Simulation summary

unsupported 8-cation-layer Hf0.5Zr0.5O2 (112) slab cleaved from the tetragonal P42/nmc phase, indices defined for lattice constants 3.6, 3.6, 5.2 Å, hafnium and zirconium occupying alternate planes, double-sided adsorption with 1 HF per side in a 37 Å² cell
functional: r²SCAN+rVV10
remark: not checked against measurements; it may have no barrier to the lower form; sensitive to the arrangement of H; only metastable
relative change in interlayer spacing from the bulk value for cation layers 1 and 2 (layer 1 at the face with the higher vacuum level): -8.4 %
relative change in interlayer spacing from the bulk value for cation layers 2 and 3 (layer 1 at the face with the higher vacuum level): 4.5 %
relative change in interlayer spacing from the bulk value for cation layers 3 and 4 (layer 1 at the face with the higher vacuum level): 0.1 %
relative change in interlayer spacing from the bulk value for cation layers 4 and 5 (layer 1 at the face with the higher vacuum level): -0.2 %
relative change in interlayer spacing from the bulk value for cation layers 5 and 6 (layer 1 at the face with the higher vacuum level): 0.0 %
relative change in interlayer spacing from the bulk value for cation layers 6 and 7 (layer 1 at the face with the higher vacuum level): 3.3 %

substrate-free HfO2 film 6 cation layers thick, cut parallel to the (001) plane of the antipolar Pbca crystal, indices referred to a 10.0 × 5.2 × 5.0 Å cell, in-plane lattice parameters optimized, as-cut areas used, clean surfaces
functional: r²SCAN+rVV10
remark: this method missed its lab check
deviation of the cation interplanar spacing d_1,2 from its bulk value (planes indexed from the surface, averaged over the two film surfaces): -9.9 %
deviation of the cation interplanar spacing d_2,3 from its bulk value (planes indexed from the surface, averaged over the two film surfaces): 2.1 %
deviation of the cation interplanar spacing d_3,4 from its bulk value (planes indexed from the surface, averaged over the two film surfaces): 0.0 %